With PET-OMat-S (machine-learned potential), we obtain for mercury beryllium sulfide (Hg$_2$Be$_3$S$_5$) in R3m a K$_0$ of 67 GPa.
With r2SCAN+D3(BJ), we obtain for intermetallic Mg$_2$GaSn in I4/mmm a heat of formation of -0.12 eV per atom.